Calculated properties

According to mBEEF, intermetallic SrAg2Al5 [Immm, #71] has a DOS near E_F (about ±0.4 eV) of 0.285 states/eV per atom.
At the MVS level, the intermetallic Hf4Pd(110) surface [I4/mmm, #139] (4.5 Å film) shows a DOS near E_F (about ±0.2 eV) of 0.837 states/eV per atom.
According to HSE06, the (010) facet of cobalt nickel telluride (CoNi2Te2) [Ibam, #72] (10.4 Å film) has a work function of 4.56 eV.
At the LDA level, the (0001) surface of RuIr3 [P63/mmc] (10.9 Å film) shows a work function of 5.82 eV.
At the rev-vdW-DF2 level, a substitutional yttrium impurity at the indium site (Y(In)) in GaInO3 II (1 in 6) (remark: doubtful: it includes the strain energy of another functional's geometry) shows a ΔE_sub of -5.10 eV.
According to r²SCAN+rVV10, BaIrZnIn [R3m] has a DOS near E_F (about ±0.4 eV) of 0.556 states/eV per atom.
According to PBEsol, intermetallic ScNbPt2Sn2 [Pmn2_1, #31] has a volume of 20.4 A^3/atom.
According to r²SCAN, Be2SrPAs [I4mm, #107] has a volume of 17.7 A^3/atom.
At the r²SCAN+D3(BJ) level, In4Se3S [P3m1] shows a lattice parameter a of 3.987 Å and a cell parameter along the c axis of 16.72 Å.
According to AM05, intermetallic La3Ni [Pnma, #62] has a DOS near E_F (about ±0.4 eV) of 1.251 states/eV per atom.
According to PET-MAD-S 1.6 (machine-learned potential), In10Sn4Bi [I4/m] has an E_form of 0.07 eV per atom.
According to r²SCAN, a substitutional silicon impurity at the phosphorus site (Si(P)) in NiAs-type AlP [P6_3/mmc, #194] (6.25% Si) has a lattice parameter a of 3.622 Å, a cell parameter along the c axis of 5.672 Å, an avg. dopant–NN distance (6 neighbors) of 2.569 Å and a volumetric strain based on volume per atom of 0.833 %.